When Ge₃Si₄C₃ in R3m, rhombohedral is calculated with GFN1-xTB (tight binding), the density of states within about 0.2 eV of the Fermi energy is 0.110 states/eV per atom.
We ran SCAN on Ca₂Au₂AsSb in P3m1, trigonal (+3% biaxial strain in the (0001) plane, other dimensions held) and found that its density of states within about 0.2 eV of the Fermi energy is 0.085 states/eV per atom.
When MgLa₂ in I4/mmm, tetragonal (at 4.5 GPa) is calculated with r²SCAN, the density of states within about 0.2 eV of the Fermi energy is 0.953 states/eV per atom and the avg. Fermi velocity v_F is 4.067 10⁵ m/s.
We ran optB88-vdW on PdPtCu2O4 in P2/m (-1% uniaxial strain along [001]) and found that its density of states within about 0.2 eV of the Fermi energy is 0.726 states/eV per atom.
We ran BEEF-vdW on Hf₂CoSi₂ in C2/m, monoclinic and found that its density of states within about 0.2 eV of the Fermi energy is 0.641 states/eV per atom.
We ran SOGGA on cubic CoO in Fm-3m, cubic (remark: not the ground state) and found that its density of states within about 0.2 eV of the Fermi energy is 1.968 states/eV per atom, its avg. Fermi velocity v_F is 1.344 10⁵ m/s, its spin polarization P close to the Fermi level is -69.79 % and its largest local magnetic moment (spin contribution) is 2.385 μ_B. As measured, CoO (Fm-3m) has an ordered moment of 3.8 μB (NaCl type, for Co, extrapolated to 0 K).
When CdRhCo₂C in P4/mmm, tetragonal is calculated with mBEEF, the density of states within about 0.2 eV of the Fermi energy is 0.658 states/eV per atom, the spin polarization P close to the Fermi level is -30.51 % and the largest local magnetic moment (spin contribution) is 1.355 μ_B.
When Sc₂NbAs₃ in I4/mmm, tetragonal is calculated with HSE, the density of states within about 0.2 eV of the Fermi energy is 0.411 states/eV per atom.
When Ba₂Pd₆GeAs in R-3m, rhombohedral is calculated with HSE12s+SOC, the density of states within about 0.2 eV of the Fermi energy is 0.369 states/eV per atom.
When NbWGe₂Si₂ in C2/m, monoclinic (at 2.5 GPa) is calculated with SCAN+rVV10, the density of states within about 0.2 eV of the Fermi energy is 0.246 states/eV per atom.
We ran WC on Ti₃Mn₂Pd in P4/mmm, tetragonal and found that its density of states within about 0.2 eV of the Fermi energy is 0.452 states/eV per atom.
We ran WC on NbCoNi₂Al₄ in P4/mmm, tetragonal and found that its density of states within about 0.2 eV of the Fermi energy is 0.437 states/eV per atom, its spin polarization P close to the Fermi level is -6.59 % and its largest local magnetic moment (spin contribution) is 0.784 μ_B.
When AcFeO₆Cl in P312, trigonal is calculated with GGA-PBEsol, the density of states within about 0.2 eV of the Fermi energy is 0.381 states/eV per atom, the spin polarization P close to the Fermi level is -98.54 % and the largest local magnetic moment (spin contribution) is 1.606 μ_B.
When Sn in Pm-3n, cubic is calculated with r²SCAN (remark: doubtful: the k-mesh, or the interpolation on it, may be too coarse), the density of states within about 0.2 eV of the Fermi energy is 0.570 states/eV per atom.
When LaRhPtSi2 in P4/nmm is calculated with GGA-PBEsol, the density of states within about 0.2 eV of the Fermi energy is 0.414 states/eV per atom, the G_Hill is 74.54 GPa, the Young's modulus (Voigt–Reuss–Hill average) is 193.4 GPa, the C11 is 257.8 GPa, the C12 is 102.0 GPa and the C13 is 121.0 GPa.
When Fe₆Ga₂N in P4/mmm, tetragonal is calculated with GGA-PBEsol, the density of states within about 0.2 eV of the Fermi energy is 0.773 states/eV per atom, the spin polarization P close to the Fermi level is -40.65 % and the largest local magnetic moment (spin contribution) is 2.247 μ_B.
We ran r²SCAN on PdRu5Ge3 in Amm2 (on the lattice of PdPt5Ge3) and found that its density of states within about 0.2 eV of the Fermi energy is 0.987 states/eV per atom, its spin polarization P close to the Fermi level is -4.16 % and its largest local magnetic moment (spin contribution) is 1.148 μ_B.
When Y₃Ru₂Sn in P4/mmm, tetragonal is calculated with LDA, the density of states within about 0.2 eV of the Fermi energy is 0.436 states/eV per atom.
We ran r²SCAN on BaCaTaNbO6 in F-43m (+2% uniaxial strain along [001]) and found that its density of states within about 0.2 eV of the Fermi energy is 0.268 states/eV per atom, its strain energy is 4.959 meV/atom and its uniaxial stress (tension positive) is 5.804 GPa.
We ran r²SCAN on Cu3Al2Sn in Amm2 and found that its density of states within about 0.2 eV of the Fermi energy is 0.338 states/eV per atom.
When Ti₃MoCu₃ in R3m, rhombohedral is calculated with SOGGA, the density of states within about 0.2 eV of the Fermi energy is 0.953 states/eV per atom.
When Au2NiSn in P4/mmm is calculated with GGA-PBEsol, the density of states within about 0.2 eV of the Fermi energy is 0.646 states/eV per atom, the avg. Fermi velocity v_F is 5.107 10⁵ m/s, the G_Hill is 24.21 GPa, the Young's modulus (Voigt–Reuss–Hill average) is 68.90 GPa, the C11 is 178.5 GPa and the C12 is 141.5 GPa.
We ran GGA-PBEsol on Co₂Pt₅Ni₃ in C2/m, monoclinic (+1.6% biaxial strain in the (001) plane) and found that its density of states within about 0.2 eV of the Fermi energy is 1.275 states/eV per atom, its spin polarization P close to the Fermi level is -57.16 %, its largest local magnetic moment (spin contribution) is 1.930 μ_B, its strain energy is 7.791 meV/atom and its average in-plane normal stress (+ tensile, − compressive) is 5.995 GPa.
When ScNb₃C₂P₂ in P3m1, trigonal (+1% uniaxial strain along [1-100]) is calculated with r2SCAN+D3(BJ), the density of states within about 0.2 eV of the Fermi energy is 0.218 states/eV per atom.